Computed values

compound, space group, case, theory, remark, result
gas-phase dissociative electron attachment e⁻ + Ta(iPr)Cl4 → TaCl4 + iPr⁻, -, -, B2GP-PLYP-D3(BJ)//ωB97X-D3(BJ), not checked against measurements, thermochemical onset at 0 K 2.57 eV
gaseous MoBr2, -, name: molybdenum dibromide, ωB97M-V//ωB97X-D3(BJ), -, Mo 4d contribution to the hole orbital after ionisation without geometry relaxation 62 %; Br 4p contribution to the hole orbital after ionisation without geometry relaxation 36 %; root-mean-square radius of the orbital emptied on vertical ionisation 1.8 Å
zinc-blende GeSi, F-43m, In on Si's site, DD-RSH-CAM, may be too deep; this method missed its lab check, (0/1-) acceptor level above the valence band 0.27 eV; (0/1-) acceptor level below the conduction band 0.74 eV
Cu2LiGe, "Fm-3m, No. 225", -, RPBE, not checked against measurements, "total Fermi surface area, summed over both spins 31.0 Å⁻²; vF (Fermi-surface average) 10.5 ×10⁵ m/s; N(EF) 0.248 states/(eV atom)"
aqueous half-reaction [IrCl5(H2O)]⁻ + e⁻ ⇌ [IrCl5(H2O)]²⁻, -, -, ωB97M-V/SMD//B3LYP-D4 with no outer waters and a literature proton hydration energy, this method missed its lab check; the method's mean absolute error on like measurements is 0.49 V, standard redox potential (vs. SHE) 1.29 V
gamma-InSe, R3m, "C on Se's site, on the 3a site with 3 In neighbours at a mean 2.65 Å", DD-RSH-CAM, a further charge may be stable, highest stable charge q 0.00 e; lowest stable charge state -1 e
bond scission of adsorbed CH3CHCH2 that gives CH2CHCH2* and H* on molybdenum (321), -, -, r²SCAN+rVV10//rev-vdW-DF2, the same calculation in rev-vdW-DF2 missed its lab check, "ETS − EIS, with the adsorbed reactant as initial state 0.35 eV; TS energy vs. gas-phase reactant -1.70 eV"
gaseous isopropoxodimethylgallium (GaMe2(OiPr)), -, "C atom (bonded to 3 H and C; one of 2 alike), in the isolated-molecule limit", HSE06 ΔSCF on r²SCAN+rVV10 geometries, "its lab check passed, but lacked some of these elements", "C 1s core ionization energy (vacuum-level reference, calibrated using one measured peak) 290.10 eV; carbon 1s core-electron binding energy shift (ΔCEBE) from C bonded to 4 H in gaseous CH4 -0.74 eV"